DFT results

Crystal, Space group, System, Functional, Remark, Work function [eV]
orthorhombic intermetallic Pd4Cu5, Immm, "(010) facet, 8.0 Å film", r2SCAN, -, 4.63
tetragonal intermetallic V2In, I4/mmm, "(110) facet, 4.5 Å film", HSE06, -, 4.50
cubic intermetallic TaRhCuGa, F-43m, "(110) facet, 10.8 Å film", PBEsol, -, 4.75
tetragonal LaRhP (lanthanum rhodium phosphide), I4_1md, "(110) facet, 7.2 Å film", r2SCAN, -, 3.39
orthorhombic intermetallic Nb2W2Mo, Fmm2, "(110) facet, 9.1 Å film", r2SCAN, -, 3.99
HfZr2TiS8, -, "neutral S vacancy (site 8 of 8) in a sheet, 36-atom cell", r2SCAN, doubtful, 5.25
orthorhombic intermetallic Hf6CoPd2, Amm2, "(010) facet, 13.7 Å film", r2SCAN, -, 4.25
tetragonal intermetallic Zr2FeIn, P4/mmm, "(110) facet, 8.9 Å film", PBEsol, -, 4.11
Cu3Au-type Ir3Ti, -, "(111) facet, 11.1 Å film", OFR2, -, 5.01
orthorhombic YAuSi (yttrium gold silicide), Pnma, "(001) facet, 15.4 Å film", r2SCAN, -, 3.09
tetragonal intermetallic Pt5Au, P4/mmm, "(110) facet, 9.9 Å film", r2SCAN, -, 5.68
hexagonal intermetallic LaInAl, P-6m2, "(11-20) facet, 11.9 Å film", vdW-DF3-opt1, -, 4.01
NbVMn2, P4/mmm, "(110) surface, 6.2 Å film", r2SCAN, doubtful, 4.40
HfZr2, P6/mmm, "(10-10) surface, 12.9 Å film", HSE06, -, 3.17
cubic intermetallic CoAgAl2, Fm-3m, "(110) facet, 8.5 Å film", r2SCAN, -, 4.70
monoclinic intermetallic Pd3Ag2Sn, P2/m, "(001) facet, 20.8 Å film", PBEsol, -, 4.80